Computed values

1. SnO (space group Pnma): rVV10 shear modulus (VRH average) 11.32 GPa, isotropic Young's modulus in the Voigt–Reuss–Hill (VRH) scheme 28.61 GPa, Hill-averaged Poisson ratio 0.263, longitudinal wave speed c_L in a polycrystal 2.498 km s⁻¹, shear sound speed (polycrystalline) 1.416 km s⁻¹
2. NiCu₃ (space group R3̄m), -0.5% biaxial strain in the (0001) plane: LDA cell volume per atom 10.5 Å3/atom
3. Rb₃Sb (space group Fm3̄m), at 2 GPa: r2SCAN (remark: without LO-TO splitting) top zone-centre optical mode 99 cm^-1
4. c-BN: PBEsol density ρ 3.520 g/cm³, mean nearest-neighbour distance 1.561 Å, unit-cell parameter a 3.605 Å, shortest B nearest-neighbor distance 1.561 Å [lab value: density 3.4 g/cm³ (zincblende, technical-grade ceramic, approximate guide value), a = 3.615 Å (zinc blende, high-pressure form)]